Computed values

Formula, Symmetry, Theory, Result
AlSCl, Pca21, r2SCAN+rVV10, layer thickness between outermost atomic planes 5.58 Å; bulk interlayer spacing 7.49 Å; closest atomic contact between neighboring layers 3.70 Å
rhombohedral Zr3NbTe8, "R-3m, rhombohedral", r2SCAN+rVV10, layer thickness between outermost atomic planes 3.64 Å; layer strain upon isolation from the bulk 0.2 %; bulk interlayer spacing 7.02 Å; closest atomic contact between neighboring layers 4.05 Å
rhombohedral Tl8NpS6, "R-3, rhombohedral", r2SCAN+rVV10, layer thickness between outermost atomic planes 6.55 Å; bulk interlayer spacing 9.12 Å; closest atomic contact between neighboring layers 3.59 Å
monoclinic V7S12, "C2/m, monoclinic", r2SCAN+rVV10, layer thickness between outermost atomic planes 8.91 Å; layer strain upon isolation from the bulk 0.0 %; bulk interlayer spacing 11.92 Å; closest atomic contact between neighboring layers 3.54 Å
rhombohedral InPo, "R3m, rhombohedral", r2SCAN+rVV10, layer thickness between outermost atomic planes 5.68 Å; layer strain upon isolation from the bulk -0.6 %; bulk interlayer spacing 8.93 Å; closest atomic contact between neighboring layers 4.15 Å
monoclinic C7H4CoO2S, "C2/c, monoclinic", r2SCAN+rVV10, layer thickness between outermost atomic planes 13.20 Å; bulk interlayer spacing 13.55 Å; closest atomic contact between neighboring layers 2.25 Å
monoclinic CoPd3Se8, "C2/m, monoclinic", r2SCAN+rVV10, layer thickness between outermost atomic planes 2.80 Å; layer strain upon isolation from the bulk -3.5 %; bulk interlayer spacing 4.95 Å; closest atomic contact between neighboring layers 3.13 Å
monoclinic FeNbTe3, "P21/m, monoclinic", r2SCAN+rVV10, layer thickness between outermost atomic planes 4.58 Å; bulk interlayer spacing 6.93 Å; closest atomic contact between neighboring layers 3.79 Å
orthorhombic TlBr, "Cmcm, orthorhombic", r2SCAN+rVV10, layer thickness between outermost atomic planes 3.50 Å; bulk interlayer spacing 6.11 Å; closest atomic contact between neighboring layers 3.63 Å
triclinic La2SiO4I2, "P-1, triclinic", r2SCAN+rVV10, layer thickness between outermost atomic planes 8.10 Å; bulk interlayer spacing 11.10 Å; closest atomic contact between neighboring layers 4.15 Å
Ba6GeO2, C2/m, r2SCAN+rVV10, layer thickness between outermost atomic planes 5.71 Å; bulk interlayer spacing 8.16 Å; closest atomic contact between neighboring layers 4.00 Å
CoO2, C2/m, r2SCAN+U+rVV10, layer thickness between outermost atomic planes 1.87 Å; bulk interlayer spacing 4.35 Å; closest atomic contact between neighboring layers 2.95 Å
monoclinic Ge2AsS2, "C2/m, monoclinic", r2SCAN+rVV10, layer thickness between outermost atomic planes 6.86 Å; bulk interlayer spacing 9.51 Å; closest atomic contact between neighboring layers 3.49 Å
rhombohedral ThHSI, "R3m, rhombohedral", r2SCAN+rVV10, layer thickness between outermost atomic planes 3.80 Å; layer strain upon isolation from the bulk 0.2 %; bulk interlayer spacing 7.01 Å; closest atomic contact between neighboring layers 3.98 Å
ScUS4, C2/m, r2SCAN+rVV10, layer thickness between outermost atomic planes 2.81 Å; layer strain upon isolation from the bulk 0.0 %; bulk interlayer spacing 5.81 Å; closest atomic contact between neighboring layers 3.72 Å
rhombohedral Ga2S3, "R-3m, rhombohedral", r2SCAN+rVV10, layer thickness between outermost atomic planes 5.66 Å; layer strain upon isolation from the bulk 0.0 %; bulk interlayer spacing 8.75 Å; closest atomic contact between neighboring layers 3.70 Å
triclinic Pb4La2O7, "P-1, triclinic", r2SCAN+rVV10, layer thickness between outermost atomic planes 6.70 Å; bulk interlayer spacing 9.68 Å; closest atomic contact between neighboring layers 3.48 Å
triclinic GaSe2, "P-1, triclinic", r2SCAN+rVV10, layer thickness between outermost atomic planes 3.20 Å; bulk interlayer spacing 5.48 Å; closest atomic contact between neighboring layers 3.53 Å
monoclinic CuSO4, "P21/m, monoclinic", r2SCAN+rVV10, layer thickness between outermost atomic planes 2.97 Å; bulk interlayer spacing 4.65 Å; closest atomic contact between neighboring layers 2.92 Å
orthorhombic TiNiBi, "Pmma, orthorhombic", r2SCAN+rVV10, layer thickness between outermost atomic planes 6.68 Å; bulk interlayer spacing 9.95 Å; closest atomic contact between neighboring layers 3.81 Å
monoclinic MnZrS4, "P2/m, monoclinic", r2SCAN+rVV10, layer thickness between outermost atomic planes 2.88 Å; layer strain upon isolation from the bulk 0.0 %; bulk interlayer spacing 5.75 Å; closest atomic contact between neighboring layers 3.53 Å
monoclinic C4H18Ca2Cl4O8, "P21/c, monoclinic", r2SCAN+rVV10, layer thickness between outermost atomic planes 5.80 Å; bulk interlayer spacing 6.09 Å; closest atomic contact between neighboring layers 2.02 Å
Co2TaTe3, P21/m, r2SCAN+rVV10, layer thickness between outermost atomic planes 3.88 Å; bulk interlayer spacing 6.92 Å; closest atomic contact between neighboring layers 3.89 Å
monoclinic SbTe5, "P2/m, monoclinic", r2SCAN+rVV10, layer thickness between outermost atomic planes 3.70 Å; bulk interlayer spacing 6.03 Å; closest atomic contact between neighboring layers 3.31 Å
tetragonal Ba2Ir2SnSi, "P4mm, tetragonal", r2SCAN+rVV10, layer thickness between outermost atomic planes 5.71 Å; layer strain upon isolation from the bulk 0.0 %; bulk interlayer spacing 9.73 Å; closest atomic contact between neighboring layers 4.93 Å
monoclinic MnGeCl4, "C2/m, monoclinic", r2SCAN+U+rVV10, layer thickness between outermost atomic planes 2.90 Å; bulk interlayer spacing 5.80 Å; closest atomic contact between neighboring layers 3.68 Å
orthorhombic OsOBr2, "Immm, orthorhombic", r2SCAN+rVV10, layer thickness between outermost atomic planes 3.42 Å; bulk interlayer spacing 5.96 Å; closest atomic contact between neighboring layers 3.68 Å
trigonal InGeTe3, "P-31m, trigonal", r2SCAN+rVV10, layer thickness between outermost atomic planes 3.79 Å; layer strain upon isolation from the bulk 0.0 %; bulk interlayer spacing 7.22 Å; closest atomic contact between neighboring layers 4.05 Å